Calculated properties

At the r²SCAN+U+rVV10 level, SrPbMn<sub>2</sub>Cl<sub>8</sub> in I-4m2, No. 119 shows a per-atom electron population of the occupied Pb(6s) states of 2.0, a Pb 6s-band center vs. VBM (occupied states) of -6.25 eV, a per-atom electron population of the occupied Pb(6p) states of 1.2, a per-atom electron population of the occupied Mn(3d) states of 5.2, a Mn 3d-band center vs. VBM (occupied states) of -2.61 eV and a per-atom electron population of the occupied Cl(3p) states of 5.7.

According to r2SCAN meta-GGA, CaPd2Sn in Pmmn has a per-atom electron population of the occupied Pd(4d) states of 9.5, an occupied Pd 4d band centre relative to E<sub>F</sub> of -3.05 eV, a per-atom electron population of the occupied Sn(5s) states of 1.5, an occupied Sn 5s band centre relative to E<sub>F</sub> of -7.81 eV, a per-atom electron population of the occupied Sn(5p) states of 3.2 and an occupied Sn 5p band centre relative to E<sub>F</sub> of -2.88 eV.